Calculated properties

Q: What does rev-vdW-DF2 give for the reaction cyclo[C(CCH)CHCHCHCHCH]* → cyclo[C(CCH)CCHCHCHCH]* + H* on Mo(110) precovered with 10.7 O per nm² (1.12 nm² cell) (remark: this method missed its lab check on clean surfaces' barriers; the layer rearranges into a higher form than its reference, and a lower one may exist; the layer has a lower arrangement that the search missed)?
A: The reaction barrier measured from the adsorbed reactant is 1.37 eV.

Q: What does optB88-vdW//rev-vdW-DF2 give for the loss of one H atom from adsorbed CH$_2$CHCH to the Al/Rh-terminated RhAl(110) surface, leaving CH$_2$CCH* and H* (remark: the same calculation in rev-vdW-DF2 missed its lab check)?
A: The reaction barrier measured from the adsorbed reactant is 0.89 eV.